DFT results

| compound | space group | case | method | remark | result |
|---|---|---|---|---|---|
| L10 CrPt | P4/mmm | - | DFT (LDA) | - | calculated E_gap 0.00 eV |
| MgHf2C | R-3m | - | DFT-PBEsol | - | ΔHf -0.52 eV/atom |
| Ba1 Pt1 Sn3 | I4mm | - | MACE-MPA-0 (machine-learned potential) | - | ΔHf -0.68 eV/atom |
| Na6OSI2 | Fm-3m | - | MACE-MPA-0 (machine-learned potential) | - | B0 22 GPa |
| ZrRhPdAl | I-4m2 | - | DFT-PBEsol | doubtful | intrinsic resistivity at 300 K 48.0 μΩ-cm |
| Mg3Sn3S2Se4 | P-3m1 | - | DFT-r2SCAN | - | ρ_calc 4.883 g cm⁻³; average nearest-neighbour interatomic distance 2.819 angstrom; unit cell dimension a 3.976 angstrom; c lattice constant 20.10 angstrom; mean distance between the magnesium site and the 6 closest atoms 2.726 angstrom |
| Cd1 O5 Sn4 | I-4m2 | at the lattice parameters of CdZn₄O₅ | DFT-PBEsol | - | lowest optical-branch frequency at the BZ center (negative for an imaginary mode) -254.3 cm⁻¹ |
| Na3AsS4 | Pmn21 | on the lattice of Ag3AsS4 | DFT-HSE06 | - | calculated E_gap 3.03 eV |
| ordered In₀.₆Al₀.₄P₀.₈Sb₀.₂ | R3m | biaxially strained by +4.5% in the (0001) plane, cell otherwise fixed | DFT (LDA) | - | D(E) averaged from about 0.2 eV below to about 0.2 eV above EF 0.035 states/eV per atom |
| Cs1 In1 O4 Rb1 Sc1 | P2/m | at the lattice parameters of CsRbTlInO₄ | DFT-r2SCAN | - | average nearest-neighbour interatomic distance 2.418 angstrom; mean distance between the scandium site and the 6 closest atoms 2.233 angstrom |
| Ca1 Cu1 Si3 | I4mm | - | r2SCAN+SOC | - | D(E) averaged from about 0.2 eV below to about 0.2 eV above EF 0.187 states/eV per atom |
| Ba1 La3 Pd1 | Pm-3m | - | PET-OMat-S (machine-learned potential) | - | polycrystalline P-wave velocity 2.924 km s⁻¹; transverse wave speed cT in a polycrystalline solid 1.415 km s⁻¹; ΘD (elastic) 137.3 K |
| Al1 Ga2 Mg1 Sr1 | I-4m2 | - | HSE12 | - | D(E) averaged from about 0.2 eV below to about 0.2 eV above EF 0.204 states/eV per atom |
| Cd3 S5 Se1 Zn3 | P3m1 | at the lattice parameters of Mg₃Zn₃S₅Se | AK13 | - | calculated E_gap 3.00 eV |
| Cu2 Se3 Si1 | Imm2 | - | SevenNet-l3i5 (machine-learned potential) | without LO-TO splitting | highest Γ-point phonon frequency 403 cm⁻¹ |
| K1 Lu1 O2 | P6₃/mmc | - | DFT-PBEsol | - | calculated lowest direct bandgap 3.622 eV |